Computed values

With r2SCAN, we obtain for an O atom (neighbours Ga at 1.92 Å (which has 4 O), In at 2.16 Å (4 O), In at 2.37 Å (6 O), Zn at 2.37 Å (4 O); 2.19 Å from the defect) at an O vacancy (charge +2; the missing O was bonded to 1 In and 2 Ga; nearest metals Ga at 1.9 Å, Ga at 2.0 Å, In at 2.6 Å, In at 3.0 Å and Zn at 3.5 Å) in amorphous InGaZnO4 of low density (5.24 g/cm³) (remark: not checked against measurements; a learned potential made the glass; without the cell's charged background, about 0.2 eV higher per unit of positive charge; with the core hole its sign may differ) an initial-state chemical shift of the O 1s binding energy from its mean in the defect-free film of 0.83 eV and an initial-state O 1s core-level shift (CLS) from the same atom's binding energy in the pristine structure of 1.24 eV.
With r2SCAN, we obtain for an O atom (bonded to 3 Ga; 2.46 Å from the defect) at interstitial H (charge -1; as H on metal; nearest metals Ga at 1.5 Å, Ga at 2.3 Å, Ga at 3.0 Å, Ga at 3.4 Å and Ga at 3.5 Å) in amorphous-phase Ga2O3 (remark: not checked against measurements; a learned potential made the glass; usually not the lowest form at this charge; includes a lasting rearrangement of the glass; without the cell's charged background, about 0.2 eV higher per unit of positive charge; with the core hole its sign may differ) an initial-state chemical shift of the O 1s binding energy from its mean in the defect-free film of -0.41 eV and an initial-state O 1s core-level shift (CLS) from the same atom's binding energy in the pristine structure of -0.57 eV.
Calculations on an O atom (bonded to 1 In and 2 Ga; 3.10 Å from the defect) at an O vacancy holding two H (charge 0; as two H on metals; the missing O was bonded to 3 In and 1 Ga; nearest metals Ga at 1.8 Å, In at 2.3 Å, In at 2.7 Å, In at 2.7 Å and In at 3.4 Å) in amorphous In-Ga-Zn oxide (In:Ga:Zn = 3:1:1) with r2SCAN (remark: not checked against measurements; a learned potential made the glass; with the core hole its sign may differ) yield an initial-state chemical shift of the O 1s binding energy from its mean in the defect-free film of 0.04 eV and an initial-state O 1s core-level shift (CLS) from the same atom's binding energy in the pristine structure of -0.16 eV.
With r2SCAN, we obtain for an O atom (bonded to 3 In and 1 Zn; 3.53 Å from the defect) at interstitial H (charge -1; as a hydroxyl; nearest metals In at 2.6 Å, In at 2.6 Å, Ga at 2.7 Å, Zn at 2.8 Å and In at 3.1 Å) in non-crystalline In–Ga–Zn oxide with [In]:[Ga]:[Zn] = 3:1:2 (remark: not checked against measurements; a learned potential made the glass; it may ionize in a larger cell; metals trap two of the electrons, and in HSE06 such forms are almost never as stable as charge +1; without the cell's charged background, about 0.2 eV higher per unit of positive charge; with the core hole its sign may differ) an initial-state chemical shift of the O 1s binding energy from its mean in the defect-free film of -0.46 eV and an initial-state O 1s core-level shift (CLS) from the same atom's binding energy in the pristine structure of -0.15 eV.
Calculations on an O atom (bonded to 3 In and 1 Zn; 2.91 Å from the defect) at interstitial H (charge -1; as H on metal; nearest metals In at 1.8 Å, In at 2.1 Å, Ga at 2.9 Å, In at 3.6 Å and In at 3.7 Å) in non-crystalline In–Ga–Zn oxide with [In]:[Ga]:[Zn] = 10:1:1 with r2SCAN (remark: not checked against measurements; a learned potential made the glass; usually not the lowest form at this charge; without the cell's charged background, about 0.2 eV higher per unit of positive charge; with the core hole its sign may differ) yield an initial-state chemical shift of the O 1s binding energy from its mean in the defect-free film of 0.26 eV and an initial-state O 1s core-level shift (CLS) from the same atom's binding energy in the pristine structure of -0.10 eV.
Calculations on an O atom (bonded to 3 In; to 4 In without the defect; 2.83 Å from the defect) at interstitial H (charge +1; as a hydroxyl; nearest metals In at 2.5 Å, In at 2.6 Å, In at 2.7 Å, In at 2.7 Å and In at 2.7 Å) in amorphous-phase In2O3 with r2SCAN (remark: not checked against measurements; a learned potential made the glass; without the cell's charged background, about 0.2 eV higher per unit of positive charge; with the core hole its sign may differ) yield an initial-state chemical shift of the O 1s binding energy from its mean in the defect-free film of 0.42 eV and an initial-state O 1s core-level shift (CLS) from the same atom's binding energy in the pristine structure of 0.39 eV.
With r2SCAN, we obtain for an O atom (bonded to 2 In and 1 Ga; 2.41 Å from the defect) at interstitial H (charge -1; as H on metal; nearest metals Ga at 1.5 Å, In at 2.3 Å, In at 2.9 Å, In at 3.1 Å and In at 3.3 Å) in non-crystalline In–Ga–Zn oxide with [In]:[Ga]:[Zn] = 2:1:1 (remark: not checked against measurements; a learned potential made the glass; usually not the lowest form at this charge; includes a lasting rearrangement of the glass; without the cell's charged background, about 0.2 eV higher per unit of positive charge; with the core hole its sign may differ) an initial-state chemical shift of the O 1s binding energy from its mean in the defect-free film of 0.16 eV and an initial-state O 1s core-level shift (CLS) from the same atom's binding energy in the pristine structure of 0.27 eV.
Calculations on an O atom (bonded to 2 Ga and 2 Zn; 2.77 Å from the defect) at interstitial H (charge -1; as H on metal; nearest metals Zn at 1.6 Å, Ga at 2.2 Å, Zn at 2.7 Å, Ga at 2.9 Å and In at 3.0 Å) in non-crystalline In–Ga–Zn oxide with [In]:[Ga]:[Zn] = 1:3:2 with r2SCAN (remark: not checked against measurements; a learned potential made the glass; usually not the lowest form at this charge; without the cell's charged background, about 0.2 eV higher per unit of positive charge; with the core hole its sign may differ) yield an initial-state chemical shift of the O 1s binding energy from its mean in the defect-free film of -0.22 eV and an initial-state O 1s core-level shift (CLS) from the same atom's binding energy in the pristine structure of -0.14 eV.
With r2SCAN, we obtain for an O atom (bonded to 3 In; 3.25 Å from the defect) at an O vacancy (charge 0; the missing O was bonded to 2 In, 1 Ga and 1 Zn; nearest metals Zn at 1.5 Å, In at 1.9 Å, Ga at 2.5 Å, In at 2.6 Å and Zn at 3.1 Å) in amorphous In-Ga-Zn oxide (In:Ga:Zn = 2:1:2) (remark: not checked against measurements; a learned potential made the glass; with the core hole its sign may differ) an initial-state chemical shift of the O 1s binding energy from its mean in the defect-free film of -0.25 eV and an initial-state O 1s core-level shift (CLS) from the same atom's binding energy in the pristine structure of 0.13 eV.
With r2SCAN, we obtain for an O atom (neighbours In at 2.08 Å (which has 5 O), In at 2.08 Å (5 O), In at 2.13 Å (6 O)) in non-crystalline In-Ga oxide of metal composition In:Ga = 3:1 (sample 2, generated by quenching, no defect introduced) (remark: not checked against measurements; a learned potential made the glass) an initial-state chemical shift of the O 1s binding energy from its mean in the defect-free film of 0.17 eV.
Calculations on an O atom (bonded to 1 In, 1 Ga and 1 Zn; 3.22 Å from the defect) at an O vacancy holding one H (charge -1; as H on metal; the missing O was bonded to 1 In, 1 Ga and 1 Zn; nearest metals Ga at 1.4 Å, In at 1.8 Å, Zn at 2.2 Å, In at 3.2 Å and Zn at 3.3 Å) in non-crystalline In–Ga–Zn oxide with [In]:[Ga]:[Zn] = 4:2:3 with r2SCAN (remark: not checked against measurements; a learned potential made the glass; it may ionize in a larger cell; metals trap two of the electrons, and in HSE06 such forms are almost never as stable as charge +1; without the cell's charged background, about 0.2 eV higher per unit of positive charge; with the core hole its sign may differ) yield an initial-state chemical shift of the O 1s binding energy from its mean in the defect-free film of -0.10 eV and an initial-state O 1s core-level shift (CLS) from the same atom's binding energy in the pristine structure of 0.12 eV.
With r2SCAN, we obtain for an O atom (bonded to 3 In and 1 Zn; 2.99 Å from the defect) at an O vacancy (charge 0; the missing O was bonded to 3 In; nearest metals In at 1.7 Å, In at 1.8 Å, In at 2.8 Å, In at 3.3 Å and In at 3.7 Å) in amorphous In-Zn oxide (In:Zn = 2:1) (remark: not checked against measurements; a learned potential made the glass; with the core hole its sign may differ) an initial-state chemical shift of the O 1s binding energy from its mean in the defect-free film of 0.04 eV and an initial-state O 1s core-level shift (CLS) from the same atom's binding energy in the pristine structure of 0.08 eV.
With r2SCAN, we obtain for an O atom (bonded to 3 In and 1 Zn; 2.80 Å from the defect) at an O vacancy (charge 0; the missing O was bonded to 3 In and 1 Zn; nearest metals In at 1.7 Å, In at 1.8 Å, In at 2.7 Å, Zn at 2.7 Å and In at 3.6 Å) in non-crystalline In–Ga–Zn oxide with [In]:[Ga]:[Zn] = 5:1:3 (remark: not checked against measurements; a learned potential made the glass; with the core hole its sign may differ) an initial-state chemical shift of the O 1s binding energy from its mean in the defect-free film of 0.23 eV and an initial-state O 1s core-level shift (CLS) from the same atom's binding energy in the pristine structure of 0.11 eV.
With r2SCAN, we obtain for an O atom (of a hydroxyl; neighbours In at 2.15 Å (which has 6 O), In at 2.23 Å (5 O), In at 2.43 Å (5 O); H at 0.976 Å; 0.98 Å from the defect) at interstitial H (charge -1; as a hydroxyl; nearest metals In at 2.6 Å, In at 2.6 Å, Zn at 2.7 Å, In at 2.7 Å and Zn at 2.7 Å) in non-crystalline In-Zn oxide of metal composition In:Zn = 1:1 (remark: not checked against measurements; a learned potential made the glass; the structure isn't a minimum in HSE06; it may ionize in a larger cell; metals trap two of the electrons, and in HSE06 such forms are almost never as stable as charge +1; includes a lasting rearrangement of the glass; without the cell's charged background, about 0.2 eV higher per unit of positive charge; with the core hole its sign may differ) an initial-state chemical shift of the O 1s binding energy from its mean in the defect-free film of 1.04 eV and an initial-state O 1s core-level shift (CLS) from the same atom's binding energy in the pristine structure of 0.72 eV.
Calculations on an O atom (bonded to 1 In and 2 Zn; 3.21 Å from the defect) at an O vacancy holding one H (charge +1; as H on metal; the missing O was bonded to 1 In, 1 Ga and 2 Zn; nearest metals Zn at 2.0 Å, Zn at 2.0 Å, In at 2.2 Å, Ga at 2.5 Å and Zn at 3.4 Å) in non-crystalline In–Ga–Zn oxide with [In]:[Ga]:[Zn] = 1:1:2 with r2SCAN (remark: not checked against measurements; a learned potential made the glass; without the cell's charged background, about 0.2 eV higher per unit of positive charge; with the core hole its sign may differ) yield an initial-state chemical shift of the O 1s binding energy from its mean in the defect-free film of -0.67 eV and an initial-state O 1s core-level shift (CLS) from the same atom's binding energy in the pristine structure of 0.09 eV.
With r2SCAN, we obtain for an O atom (neighbours Ga at 1.88 Å (which has 4 O), Ga at 1.89 Å (4 O), In at 2.27 Å (5 O); 2.92 Å from the defect) at an O vacancy holding one H (charge +1; as H on metal; the missing O was bonded to 2 In and 1 Ga; nearest metals Ga at 1.9 Å, In at 2.2 Å, In at 2.4 Å, Ga at 3.0 Å and Ga at 3.4 Å) in non-crystalline In-Ga oxide of metal composition In:Ga = 1:2 (remark: not checked against measurements; a learned potential made the glass; without the cell's charged background, about 0.2 eV higher per unit of positive charge; with the core hole its sign may differ) an initial-state chemical shift of the O 1s binding energy from its mean in the defect-free film of 0.58 eV and an initial-state O 1s core-level shift (CLS) from the same atom's binding energy in the pristine structure of 0.68 eV.